Computed values

When the (100) facet of tetragonal La2AgSn2 (P4/mbm) (t_film = 7.6 Å) is calculated with r2SCAN, the calculated energy band gap is 0.00 eV.
We ran HSEsol on the (110) facet of B1 americium phosphide (t_film = 8.0 Å) and found that its calculated energy band gap is 0.00 eV.
We ran HSE06 on the (10-10) facet of hexagonal MgLaPd (P-62m) (t_film = 6.6 Å) and found that its calculated energy band gap is 0.00 eV.
We ran HSE06 on the (010) surface of InAl2AsSb2 (Imm2) (6.5 Å film) and found that its calculated energy band gap is 0.70 eV.
When trigonal Hf3ZrBi2As2 (P3m1) is calculated with HSE06, the calculated energy band gap is 0.00 eV.
We ran PBEsol+DMFT on a (010)-oriented film of MnFe3Co (approximately 8 Å thick, indexed in the ordered unit cell, with Pt on the outermost Mn sites) and found that its calculated energy band gap is 0.00 eV.
We ran HSE06 on the (110) surface of Y3Cu4Zn2 (C2/m) (15.5 Å film) and found that its calculated energy band gap is 0.00 eV.
When the (110) surface of Ca2Nb2O7 (C2/m) (16.4 Å film) is calculated with vdW-DF3-opt1, the calculated energy band gap is 3.80 eV. When bulk Ca2Nb2O7 (phase not stated) is measured, the band gap is 4.3 eV (powder).
When the (101) facet of tetragonal Cs2TeCl4Br2 (I4/mmm) (t_film = 12.2 Å) is calculated with GW (G₀W₀@PBEsol), the calculated energy band gap is 4.59 eV.
We ran vdW-DF3-opt2 on Ga2S2Te (I41md) and found that its calculated energy band gap is 2.02 eV.
When the (110) facet of monoclinic Li2CaBr4 (C2/m) (t_film = 12.1 Å) is calculated with HISS, the calculated energy band gap is 6.16 eV.
When the (11-20) facet of trigonal SrBi2O6 (P-31m) (t_film = 5.6 Å) is calculated with PBEsol, the calculated energy band gap is 0.86 eV. Measurements on bulk SrBi2O6 (P-31m) find an optical gap of 2.0 eV (diffuse reflectance).
We ran N12 on cubic Sc5AgSe8 (F-43m) and found that its calculated energy band gap is 1.22 eV.
We ran vdW-DF2 on the (11-20) facet of rhombohedral Y2NiZnO6 (R-3) (t_film = 5.4 Å) and found that its calculated energy band gap is 0.50 eV.
When monoclinic ScGaAl2N4 (Pm) is calculated with GW (G₀W₀@PBEsol), the calculated energy band gap is 4.25 eV.
When the (010) facet of orthorhombic HfNiP (Pnma) (t_film = 7.3 Å) is calculated with HSE06, the calculated energy band gap is 0.00 eV.
We ran r2SCAN+D4 on the (001) surface of Ag4Cu3 (C2/m) (15.1 Å film) and found that its calculated energy band gap is 0.00 eV.
When InGa2AlO6 (C2/c) is calculated with LDA (VWN), the calculated energy band gap is 2.06 eV.
We ran HSE06 on La4N2O3 (C2/m) and found that its calculated energy band gap is 2.69 eV.
We ran HSE06 on Ge3Sn3Si2 (Cm) and found that its calculated energy band gap is 0.63 eV.
When the (010) facet of orthorhombic V2Rh3 (Immm) (t_film = 3.6 Å) is calculated with HISS, the calculated energy band gap is 0.00 eV.
When Ti2Ga3 (P4/m) is calculated with r2SCAN, the calculated energy band gap is 0.00 eV.
When a (10-10)-oriented film of SrLa2Cu6 (thickness ≈ 13 Å, indexed as {11-20} in the underlying hexagonal cell, Ni substituted for the outermost Cu) is calculated with WC, the calculated energy band gap is 0.00 eV.
We ran HSE06 on orthorhombic In4AlP2Sb3 (Imm2) and found that its calculated energy band gap is 0.60 eV.